First-principles data

Task: estimate the revPBE+D3(BJ) result for a neutral As-on-Zn antisite in ZnSiPAs (R3m) (28-atom cell).
Answer: DOS near E_F (about ±0.4 eV) 0.168 states/eV per atom

Task: estimate the optB88-vdW result for Ca6N2BiSb (Fm-3m).
Answer: K_0 58 GPa